First-principles data

trigonal SrV₂PdS₈ (space group P3̄, no. 147) by r2SCAN => harmonic mean of the directional hole effective masses 0.999 m_e
Mo2IrNi (space group Pmmm) by PET-OMAD-S (machine-learned potential) => polycrystalline shear modulus in the Voigt-Reuss-Hill approximation 124.8 GPa, Young's modulus (Voigt–Reuss–Hill average) 325.5 GPa, ν_VRH 0.305, polycrystalline longitudinal elastic wave velocity vl 5.757 km/s, isotropic aggregate VS 3.051 km/s, Debye temperature from elastic constants 424.1 K
tetragonal Pb₅SSe₃Te (space group I4mm, no. 107) by MN15-L => harmonic mean of the directional hole effective masses 0.302 m_e
NbRuCu4 (space group F-43m) by PBEsol => bulk modulus B0 217 GPa
NiAs-type ScTe, +1% biaxial strain in the (11-20) plane by r2SCAN => lowest q = 0 optical phonon frequency ν_opt (minus sign if imaginary) 116.2 cm^-1
trigonal Cd₃Hg₃Se₅Te (space group P3m1, no. 156), -0.5% biaxial strain in the (10-10) plane by HISS => atomic volume 29.4 Å3/atom
trigonal CuCdZnO₃ (space group P3̄m1, no. 164) by PBEsol (remark: without LO-TO splitting) => top zone-centre optical mode 455 cm^-1
rhombohedral Sn₂AsSe (space group R3̄m, no. 166), on the lattice of Sn2AsTe by HSE06 (remark: without LO-TO splitting) => top zone-centre optical mode 134 cm^-1
rhombohedral Ca₂Mg₃Ag (space group R3̄m, no. 166) by optPBE-vdW (remark: doubtful) => density of states N(E) averaged over approximately EF ± 0.2 eV 0.678 states/eV per atom
monoclinic K₂CdSnS₃Se (space group Cm, no. 8) by optB86b-vdW (remark: doubtful) => harmonic mean of the directional hole effective masses 1.589 m_e
rhombohedral RaBaSe₂ (space group R3̄m, no. 166) by PBEsol => elastic constant C33 58.12 GPa, elastic constant C44 30.30 GPa, ν_VRH 0.267, polycrystalline longitudinal elastic wave velocity vl 3.380 km/s, isotropic aggregate VS 1.906 km/s, Debye temperature from elastic constants 189.9 K
GeSi2 (space group P-3m1), -0.5% biaxial strain in the (0001) plane by GFN1-xTB (tight binding) => atomic volume 22.6 Å3/atom